First-principles data

crystal & symmetry & case & functional & surface energy σ [J/m2] \\
\hline
silver tetraiodozincate (Ag$_{2}$ZnI$_{4}$) & Pmn2$_{1}$ & (010) facet, outermost layer Ag$_{2}$I$_{2}$, subsurface Zn & r²SCAN+rVV10 & 0.22 \\
defect chalcopyrite zinc thiogallate & - & (110) facet, outermost layer a half-occupied layer of GaS$_{2}$, subsurface ZnGaS$_{2}$ & DFT-r2SCAN & 0.74 \\
RhYGe & Pnma & (001) facet, outermost layer Y, subsurface Ge & DFT-r2SCAN & 1.67 \\
Sc$_{4}$AsSe$_{4}$ & I4/m & (001) facet, outermost layer Sc$_{4}$AsSe$_{4}$, subsurface Sc$_{4}$AsSe$_{4}$ & DFT-r2SCAN & 0.42 \\
Ta$_{2}$K$_{3}$S$_{11}$ & C2/c & (11$\bar{1}$) facet, outermost layer KS, subsurface KS and S & r²SCAN+rVV10 & 0.18 \\
V$_{2}$CoSe$_{4}$ & C2/m & (001) facet, outermost layer Se, subsurface a half-occupied layer of Co and V & DFT-r2SCAN & 0.71 \\
α-zirconium diantimonide & - & (100) facet, outermost layer Sb, subsurface Zr & DFT-r2SCAN & 0.90 \\
Ga$_{2}$ZnMg$_{8}$ & C2/m & (100) facet, outermost layer Mg, subsurface Ga, Mg and Mg & DFT-r2SCAN & 0.76 \\
TcUC$_{2}$ & Pnma & (100) facet, outermost layer UTc, subsurface C & DFT-r2SCAN & 2.89 \\
Ir$_{3}$Ge$_{7}$ & Im$\bar{3}$m & (100) facet, outermost layer a half-occupied layer of Ge, subsurface IrGe$_{4}$ & DFT-r2SCAN & 1.24 \\
Cr2Al & I4/mmm & (110) surface, ending in Cr2Al over Cr2Al & DFT-r2SCAN & 2.02 \\
Zr3Cr2Ga6 & Pmmn & (011) surface, ending in half a plane of Cr over Ga & DFT-r2SCAN & 1.57 \\
AgSrSF & P4/nmm & (102) facet, outermost layer AgF, subsurface S & DFT-r2SCAN & 0.56 \\
rhombohedral lanthanum nickel manganite & - & (11$\bar{2}$0) facet, outermost layer O, subsurface O and O & r²SCAN+U & 1.36 \\
LiClO$_{4}$·3H$_{2}$O & P6$_{3}$mc & (10$\bar{1}$0) facet, outermost layer 2 O, subsurface ClOH$_{2}$ & r²SCAN+rVV10 & 0.24 \\
AlCrSe3 & Cmc21 & (010) surface, ending in Se over Se and Al & r²SCAN+rVV10 & 0.15 \\
Au$_{2}$SrSi$_{2}$ & I4/mmm & (001) facet, outermost layer a half-occupied layer of Au, subsurface Si & DFT-r2SCAN & 1.16 \\
alpha-Cu3V2O8 & P-1 & (010) surface, ending in half a plane of Cu over O & DFT-r2SCAN & 0.79 \\
Cd$_{2}$SrAs$_{2}$ & P$\bar{3}$m1 & (10$\bar{1}$1) facet, outermost layer Cd, subsurface As & r²SCAN+rVV10 & 0.59 \\
CrB & Cmcm & (111) surface, ending in B over Cr & DFT-r2SCAN & 2.84 \\
Ni$_{5}$Ba$_{2}$Ge$_{4}$ & C2/m & (20$\bar{1}$) facet, outermost layer Ni, subsurface Ba & DFT-r2SCAN & 1.01 \\
Ag$_{3}$YP$_{2}$S$_{8}$ & C2/c & (001) facet, outermost layer P, subsurface 2 S and S & DFT-r2SCAN & 0.44 \\
CoCaP$_{2}$O$_{7}$ & P$\bar{1}$ & (001) facet, outermost layer O, subsurface O and CaP & r²SCAN+U & 0.58 \\
YLaSe$_{3}$ & Pnma & (101) facet, outermost layer La (out of LaSe$_{2}$), subsurface 2 Se (out of LaSe$_{2}$) and Se & r²SCAN+rVV10 & 0.67 \\
Ti$_{3}$ScN$_{4}$ & Cmmm & (201) facet, outermost layer Ti3ScN4, subsurface Ti3ScN4 & DFT-r2SCAN & 1.46 \\
MgAg2Ga & Fm-3m & (100) surface, ending in half a plane of Ag over MgGa & DFT-r2SCAN & 1.02 \\
CrSnP$_{2}$O$_{8}$ & P2$_{1}$/m & (010) facet, outermost layer 2 O, subsurface CrSnP$_{2}$O$_{4}$ & r²SCAN+U & 0.53 \\
InTeS & P2$_{1}$/c & (010) facet, outermost layer a half-occupied layer of S, subsurface InTe & r²SCAN+rVV10 & 0.71 \\
Zn2V2O7 & P-1 & (001) surface, ending in O over O and Zn & DFT-r2SCAN & 0.48 \\
zinc tantalate (ZnTa$_{2}$O$_{6}$) & P4$_{2}$/mnm & (001) facet, outermost layer a half-occupied layer of ZnO$_{2}$, subsurface Ta & DFT-r2SCAN & 1.30 \\
Zr$_{5}$N$_{2}$ & C2/c & (001) facet, outermost layer Zr, subsurface Zr and N & DFT-r2SCAN & 2.21 \\
Fe$_{2}$GeO$_{5}$ & P$\bar{1}$ & (011) facet, outermost layer O, subsurface O and Fe & r²SCAN+U & 1.30 \\